[r2SCAN+SOC] Pt2Li in Fd-3m, No. 227: DOS within ~0.2 eV of E_F = 0.408 states/eV per atom
[revPBE0] barium hexaboride in Pm-3m, No. 221: calculated minimum direct energy gap = 1.167 eV
[r2SCAN+D3(BJ)] C9H14F6N2O4 in P21, No. 4 (remark: doubtful): hole effective mass (harmonic mean over directions) = 8.837 m_e
[r2SCAN+SOC] Ag4Au5Zn in P2/m, No. 10, +0.5% uniaxial deformation along [100]: DOS within ~0.2 eV of E_F = 0.268 states/eV per atom
[LDA+U] NdOAt in P4/nmm, No. 129: largest atomic spin magnetic moment = 2.953 Bohr magnetons
[r²SCAN] iron monosilicide in P21/c, No. 14, -0.8% uniaxial deformation along [100]: V/N = 10.8 Å^3/atom
[r²SCAN] SrAg2IrF8 in P2/m, No. 10: net magnetic moment μ = 0.08 Bohr magnetons per atom
[PBEsol+DMFT] Mo2Mn2FeCoGa2 in P-4m2: max. long-lived d moment (PM state) = 0.455 Bohr magnetons, maximum instantaneous local moment of a d shell = 1.939 Bohr magnetons, m*/m_band = 1.560